First-principles data

InₓAl₁₋ₓSb (x = 0.8125)/InSb heterojunction grown on InSb(001)
functional: HSE06 + SOC
electron barrier from the first layer into the second: -0.191 eV
hole barrier from the first layer into the second: -0.040 eV
theoretical first layer's gap: 0.309 eV
theoretical second layer's gap: 0.077 eV

LaLuO₃/BaₓPb₁₋ₓHfO₃ (x = 0.5) heterojunction grown on Ba₀.₅Pb₀.₅HfO₃(001)
functional: a dielectric-dependent hybrid + SOC
remark: this method failed a lab check: barrier for electrons
electron barrier from the first layer into the second: -2.093 eV

MgS₁₋ₓSeₓ (x = 0.125)/AlₓGa₁₋ₓAs (x = 0.25) heterojunction grown on Al₀.₂₅Ga₀.₇₅As(110)
functional: HSE06 + SOC
remark: this method failed a lab check: barrier for electrons
electron barrier from the first layer into the second: -0.205 eV

β-Al0.5Ga1.5O3/β-AlGaO3 on β-AlGaO3(010)
functional: a dielectric-dependent hybrid + SOC
electron barrier from the first layer into the second: 0.645 eV
theoretical first layer's gap: 5.673 eV
theoretical second layer's gap: 6.405 eV

In0.9375Al0.0625As/AlSb on GaSb(110)
functional: HSE06 + SOC
electron barrier from the first layer into the second: 1.362 eV
hole barrier from the first layer into the second: -0.262 eV
theoretical first layer's gap: 0.334 eV
theoretical second layer's gap: 1.433 eV

AlₓGa₁₋ₓSb (x = 0.875)/AlSb heterojunction grown on Al₀.₈₇₅Ga₀.₁₂₅Sb(001)
functional: HSE06 + SOC
electron barrier from the first layer into the second: 0.006 eV
hole barrier from the first layer into the second: 0.057 eV
theoretical first layer's gap: 1.470 eV
theoretical second layer's gap: 1.533 eV

AlₓGa₁₋ₓSb (x = 0.6875)/In₀.₈₁₂₅Ga₀.₁₈₇₅As₀.₄₃₇₅Sb₀.₅₆₂₅ heterojunction grown on GaSb(001)
functional: HSE06 + SOC
electron barrier from the first layer into the second: -1.061 eV
hole barrier from the first layer into the second: -0.167 eV
theoretical first layer's gap: 1.335 eV
theoretical second layer's gap: 0.107 eV

GaP₁₋ₓSbₓ (x = 0.4375)/GaAs heterojunction grown on GaAs(001)
functional: HSE06 + SOC
electron barrier from the first layer into the second: -0.357 eV
hole barrier from the first layer into the second: 0.317 eV
theoretical first layer's gap: 1.343 eV
theoretical second layer's gap: 1.304 eV

GaAs/GaAs0.875P0.125 on GaAs(001)
functional: HSE06 + SOC
electron barrier from the first layer into the second: 0.063 eV
hole barrier from the first layer into the second: 0.034 eV
theoretical first layer's gap: 1.304 eV
theoretical second layer's gap: 1.401 eV

In₀.₅Al₀.₀₆₂₅Ga₀.₄₃₇₅As/In₀.₄₃₇₅Al₀.₅₆₂₅As₀.₉₃₇₅Sb₀.₀₆₂₅ heterojunction grown on InP(001)
functional: HSE06 + SOC
electron barrier from the first layer into the second: 0.498 eV
hole barrier from the first layer into the second: 0.133 eV
theoretical first layer's gap: 0.742 eV
theoretical second layer's gap: 1.373 eV

SrSnO₃/KTaₓSb₁₋ₓO₃ (x = 0.75) heterojunction grown on SrSnO₃(001)
functional: a dielectric-dependent hybrid + SOC
remark: this method failed a lab check: barrier for electrons
electron barrier from the first layer into the second: -0.014 eV

AlAs/InₓGa₁₋ₓAs (x = 0.5) heterojunction grown on AlAs(001)
functional: HSE06 + SOC
electron barrier from the first layer into the second: -0.483 eV
hole barrier from the first layer into the second: -0.742 eV
theoretical first layer's gap: 1.992 eV
theoretical second layer's gap: 0.767 eV

InP/InAs heterojunction grown on InP(001)
functional: HSE06 + SOC
electron barrier from the first layer into the second: -0.485 eV
hole barrier from the first layer into the second: -0.581 eV
theoretical first layer's gap: 1.384 eV
theoretical second layer's gap: 0.319 eV
observed: the interface of InP with InAs: conduction band offset = 0.5 eV (InP's edge is the higher)

MgSe0.125Te0.875/CdSe0.8125Te0.1875 on MgSe0.375Te0.625(001)
functional: HSE06 + SOC
electron barrier from the first layer into the second: -1.529 eV
hole barrier from the first layer into the second: -0.154 eV
theoretical first layer's gap: 2.871 eV
theoretical second layer's gap: 1.188 eV

Si₀.₆₈₇₅Ge₀.₂₅Sn₀.₀₆₂₅/Si₁₋ₓGeₓ (x = 0.5625) heterojunction grown on Si(110)
functional: HSE06 + SOC
electron barrier from the first layer into the second: 0.150 eV
hole barrier from the first layer into the second: -0.097 eV
theoretical first layer's gap: 0.586 eV
theoretical second layer's gap: 0.640 eV

AlAs0.6875P0.3125/In0.625Al0.375P on GaAs(110)
functional: HSE06 + SOC
electron barrier from the first layer into the second: 0.153 eV
hole barrier from the first layer into the second: -0.058 eV
theoretical first layer's gap: 1.983 eV
theoretical second layer's gap: 2.078 eV

InₓAl₁₋ₓN (x = 0.1875)/AlₓGa₁₋ₓN (x = 0.5) heterojunction grown on GaN(0001)
functional: HSE06 + SOC
electron barrier from the first layer into the second: 0.278 eV
theoretical second layer's gap: 4.121 eV

ZnO/MgₓZn₁₋ₓO (x = 0.3125) heterojunction grown on In₀.₂₅Al₀.₇₅N(0001)
functional: HSE06 + SOC
electron barrier from the first layer into the second: 0.443 eV
theoretical first layer's gap: 2.468 eV
theoretical second layer's gap: 3.147 eV

MgS₁₋ₓSeₓ (x = 0.1875)/GaAs heterojunction grown on GaAs(110)
functional: HSE06 + SOC
remark: this method failed a lab check: barrier for electrons
electron barrier from the first layer into the second: -0.464 eV

GaSb/In0.875Ga0.125As0.625Sb0.375 on GaSb(001)
functional: HSE06 + SOC
remark: a layer has next to no gap
electron barrier from the first layer into the second: -0.751 eV
hole barrier from the first layer into the second: 0.190 eV
theoretical first layer's gap: 0.589 eV
theoretical second layer's gap: 0.029 eV

InₓAl₁₋ₓAs (x = 0.75)/InAs₁₋ₓPₓ (x = 0.125) heterojunction grown on InAs₀.₈₇₅P₀.₁₂₅(001)
functional: HSE06 + SOC
electron barrier from the first layer into the second: -0.261 eV
hole barrier from the first layer into the second: -0.040 eV
theoretical first layer's gap: 0.719 eV
theoretical second layer's gap: 0.418 eV

ZnₓCd₁₋ₓSe (x = 0.375)/Hg₀.₃₁₂₅Mg₀.₆₈₇₅S₀.₆₂₅Te₀.₃₇₅ heterojunction grown on Zn₀.₃₇₅Cd₀.₆₂₅Se(001)
functional: HSE06 + SOC
electron barrier from the first layer into the second: 0.208 eV
hole barrier from the first layer into the second: -0.169 eV
theoretical first layer's gap: 1.630 eV
theoretical second layer's gap: 1.670 eV

AlN/AlₓGa₁₋ₓN (x = 0.875) heterojunction grown on AlN(10−10)
functional: HSE06 + SOC
electron barrier from the first layer into the second: -0.235 eV
theoretical first layer's gap: 5.635 eV
theoretical second layer's gap: 5.297 eV

GaAs0.5625Sb0.4375/AlAs0.75Sb0.25 on InP(001)
functional: HSE06 + SOC
electron barrier from the first layer into the second: 0.244 eV
hole barrier from the first layer into the second: 0.566 eV
theoretical first layer's gap: 0.690 eV
theoretical second layer's gap: 1.500 eV